Calculated properties

compound & system & method & remark & impurity segregation energy with respect to the substitutional position in bulk Al (negative = attractive) [eV] \\
\hline
fcc Al Σ3(112)[11̄0] symmetrical tilt grain boundary with Ni solute & substituting for Al 0.5 Å from the boundary plane, one solute atom per 0.78 nm² & r²SCAN & this method missed its lab check; may depend on the cell's size & -0.05 \\